{"formula": "monoclinic HfO2(001) (aminated, bridging NH2: 3.8 nm⁻², bridging OH: 3.8 nm⁻²)", "case": "reaction O-H* + MoO2Cl2 → O-MoO2Cl* + HCl, supercell area 1.06 nm², p_gas = 10 Pa", "xc": "transition-state theory on r2SCAN+rVV10", "remark": "this method missed its lab check on sticking probabilities; a lower path may exist; the adsorbed product is no minimum; the products lie above the transition state; the saddle may be that of another motion; the slab has a lower form; with estimated vibrations", "log10 of the net rate per site in s⁻¹, ignoring competing reactions (150 °C)": -1.2, "log10 of the net rate per site in s⁻¹, ignoring competing reactions (250 °C)": 1.5, "log10 of the net rate per site in s⁻¹, ignoring competing reactions (350 °C)": 3.3, "log10 of the net rate per site in s⁻¹, ignoring competing reactions (450 °C)": 3.4}